Simulation summary

Calculations on BaVSbO6 (space group P312) with DFT (PBEsol) yield a formation enthalpy of -2.23 eV per atom.
With MGGAC, we obtain for tetragonal ZrVBi (space group I4/mmm, tetragonal) a computed E<sub>g</sub> of 0.00 eV.
With hybrid DFT (HSE06), we obtain for Rh2CuInB (space group P4/mmm) (remark: doubtful: it includes the strain energy of another functional's geometry) a formation enthalpy of -0.45 eV per atom.
With r2SCAN+SOC, we obtain for trigonal Ca<sub>3</sub>YAl<sub>8</sub> (space group P3m1, trigonal) a cell volume per atom of 20.9 Å³ per atom.